DFT results

formula & symmetry & case & method & remark & surface energy per unit area [J m⁻²] \\
\hline
tetragonal tungsten disilicide (110) & I4/mmm, no. 139 & slab thickness = 15.9 Å & PET-MAD-S 1.6 (machine-learned potential) & - & 2.24 \\
In$_3$GaTe$_2$Se$_2$ (100) & C2, no. 5 & slab thickness = 12.2 Å & GGA-PBEsol & doubtful: the cells may differ in a second way, such as a distortion that only some of them made, so their differences needn't come from the stated change & 0.17 \\
Ge5Si3C2 & R3m & (11-20) surface, 7.2 Å film & MACE-MPA-0 (machine-learned potential) & - & 0.55 \\
marcasite-type RuSb2 & Pnnm & (100) surface, 9.0 Å film & PET-OMAD-S (machine-learned potential) & - & 1.74 \\